According to transition-state theory on optB88-vdW//r2SCAN+rVV10, HfCl4 adsorbed on a full inhibitor layer of aniline (bound by aniline → C6H6N* + ½ H2; 4.5 per nm²), less one molecule per cell, on bare TiN(100) (1.78 nm² cell) (remark: not checked against measurements; with estimated vibrations) has an E_a(molecular desorption, 250 °C) in the Arrhenius rate law of 0.63 eV, a log10 of the molecular desorption rate constant in s⁻¹ at 150 °C of 9.4, a log10 of the molecular desorption rate constant in s⁻¹ at 250 °C of 10.8 and a log10 of the molecular desorption rate constant in s⁻¹ at 350 °C of 11.8.

According to transition-state theory on ωB97M-V//r2SCAN+rVV10, trichloro(cyclopentadienyl)hafnium adsorbed on hydroxylated monoclinic ZrO2(-111) with 4.5 bridging OH nm⁻² (surface cell area 1.33 nm²) (remark: not checked against measurements; includes a rearrangement of the surface) has an E_a(molecular desorption, 250 °C) in the Arrhenius rate law of 3.08 eV, a log10 of the molecular desorption rate constant in s⁻¹ at 150 °C of -17.7, a log10 of the molecular desorption rate constant in s⁻¹ at 250 °C of -10.7, a log10 of the molecular desorption rate constant in s⁻¹ at 350 °C of -6.0 and a log10 of the molecular desorption rate constant in s⁻¹ at 450 °C of -2.6.